| compound | space group | system | theory | remark | enthalpy of formation [eV/atom] |
|---|---|---|---|---|---|
| C2 Ge2 Pb1 Sn1 | Imm2 | (1,1) superlattice | DFT-LDA | doubtful: it includes the strain energy of another functional's geometry | 0.87 |
| Ge1 Mg2 Sn1 Sr1 | P4/mmm | (2,2) superlattice | GGA-PBEsol | - | -0.47 |
| GaInO2 | R-3m | - | RPA@r²SCAN | - | -1.34 |
| Ba2 Bi1 O6 Sb1 | Cm | (2,2) superlattice | GGA-PBEsol | - | -2.12 |